Calculated properties

crystal & symmetry & system & method & largest on-site spin moment [μB] \\
\hline
SrPbNd4O8 & Amm2 & +1.5% biaxial strain in the (010) plane & HSE & 2.896 \\